Computed values

SrH₂S₂ in P3̄m1, freestanding sheet, 1 monolayer; rVV10; electron band mass: 0.48 mₑ
ordered NaInAs₀.₇₅P₀.₂₅ in P1; PBEsol (remark: doubtful: the gap is so narrow that the bands may be inverted); electron band mass: 0.09 mₑ
InAl₅As₆ in C2; r2SCAN+D4 (remark: doubtful); electron band mass: 0.32 mₑ
CdBiAsO₅ in P1̄; mTASK; electron band mass: 1.17 mₑ
Ba4Se3Te in Pmmm; r2SCAN (remark: doubtful); electron band mass: 0.41 mₑ
ordered Sn₀.₅Ge₀.₅SSe in P2₁/m, freestanding sheet, 2L; HSE06 (remark: doubtful); electron band mass: 0.30 mₑ
InGa5TeSe2S3 in Cm; r2SCAN+D3(BJ); electron band mass: 0.19 mₑ
ordered Cd₀.₂₅Hg₀.₂₅Zn₀.₅Te in I4̄; PBEsol; electron band mass: 0.04 mₑ
Al₃Ga₂NP₄ in Imm2; PBEsol; electron band mass: 0.43 mₑ
NiCl2 in P63mc, sheet, 1 layer; r2SCAN+rVV10 (remark: doubtful); electron band mass: 1.40 mₑ
Zn₁₂Si₅GeO₂₄ in P1; r2SCAN; electron band mass: 0.37 mₑ
Sr₂MgP₂ in Cmc2₁; r2SCAN; electron band mass: 0.39 mₑ
HHgOF in Pmn2₁; HSE06; electron band mass: 0.33 mₑ
In3Ga2P5 in C2; r2SCAN; electron band mass: 0.10 mₑ
Hg2Zn8S2Te3Se5 in C2; PBEsol; electron band mass: 0.06 mₑ
ordered In₀.₅Ga₀.₅S in C2/c; r2SCAN; electron band mass: 0.30 mₑ